{"compound": "Ti8Al4CO3", "space_group": "P-3m1, no. 164", "method": "r2SCAN", "average imaginary part of the interband relative permittivity (800–2500 nm)": 33}
{"compound": "NbGa2", "space_group": "Pnma, no. 62", "method": "r2SCAN", "average imaginary part of the interband relative permittivity (800–2500 nm)": 30}
{"compound": "Ag3Au3In", "space_group": "P63/m", "method": "r2SCAN", "average imaginary part of the interband relative permittivity (800–2500 nm)": 51}
{"compound": "Sc2Ir5SiB2", "space_group": "P4/mbm, no. 127", "method": "r2SCAN", "average imaginary part of the interband relative permittivity (800–2500 nm)": 19}
{"compound": "CrAl5", "space_group": "R-3c", "method": "r2SCAN", "average imaginary part of the interband relative permittivity (800–2500 nm)": 48}
{"compound": "TaCoB4", "space_group": "P6/mmm, no. 191", "method": "r2SCAN", "average imaginary part of the interband relative permittivity (800–2500 nm)": 42}
{"compound": "La2PdPt4As3", "space_group": "P-4m2, no. 115", "method": "r2SCAN", "average imaginary part of the interband relative permittivity (800–2500 nm)": 23}
{"compound": "Ca2GaSi2", "space_group": "C2/m, no. 12", "method": "r2SCAN", "average imaginary part of the interband relative permittivity (800–2500 nm)": 18}
{"compound": "Sr2CaRh4Sb3", "space_group": "P-4m2, no. 115", "method": "r2SCAN", "average imaginary part of the interband relative permittivity (800–2500 nm)": 27}
{"compound": "Ti2Nb2C3", "space_group": "C2/m, no. 12", "method": "r2SCAN", "average imaginary part of the interband relative permittivity (800–2500 nm)": 32}
{"compound": "La3Zn3Si2", "space_group": "Cmcm, no. 63", "method": "r2SCAN", "average imaginary part of the interband relative permittivity (800–2500 nm)": 27}
{"compound": "CoNiSi4", "space_group": "P4/mmm", "method": "r2SCAN", "average imaginary part of the interband relative permittivity (800–2500 nm)": 12}
{"compound": "Ca4AgZn3", "space_group": "R-3m", "method": "r2SCAN", "average imaginary part of the interband relative permittivity (800–2500 nm)": 11}
{"compound": "Y4Ni2Ge4Bi", "space_group": "C2/m, no. 12", "method": "r2SCAN", "average imaginary part of the interband relative permittivity (800–2500 nm)": 38}
{"compound": "Ti4SnC2Te", "space_group": "P-6m2, no. 187", "method": "r2SCAN", "average imaginary part of the interband relative permittivity (800–2500 nm)": 35}
{"compound": "YNb2Si2", "space_group": "I4/mmm, no. 139", "method": "r2SCAN", "average imaginary part of the interband relative permittivity (800–2500 nm)": 20}
{"compound": "Hf2AuZn16", "space_group": "R3m, no. 160", "method": "r2SCAN", "average imaginary part of the interband relative permittivity (800–2500 nm)": 41}
{"compound": "Ir2NbGa", "space_group": "I4/mmm, no. 139", "method": "r2SCAN", "average imaginary part of the interband relative permittivity (800–2500 nm)": 28}
{"compound": "ScZrV2Sb2", "space_group": "I4mm, no. 107", "method": "r2SCAN", "average imaginary part of the interband relative permittivity (800–2500 nm)": 27}
{"compound": "SrAgAlSn2", "space_group": "I-4m2", "method": "r2SCAN", "average imaginary part of the interband relative permittivity (800–2500 nm)": 21}
{"compound": "Ag2RhIn", "space_group": "P4/mmm", "method": "r2SCAN", "average imaginary part of the interband relative permittivity (800–2500 nm)": 35}
{"compound": "Ni2Pt2Cu", "space_group": "Immm, no. 71", "method": "r2SCAN", "average imaginary part of the interband relative permittivity (800–2500 nm)": 66}
{"compound": "YRh6Ge4", "space_group": "P-6m2, no. 187", "method": "r2SCAN", "average imaginary part of the interband relative permittivity (800–2500 nm)": 36}
{"compound": "Ru2Zn2Ge", "space_group": "P4/mbm, no. 127", "method": "r2SCAN", "average imaginary part of the interband relative permittivity (800–2500 nm)": 20}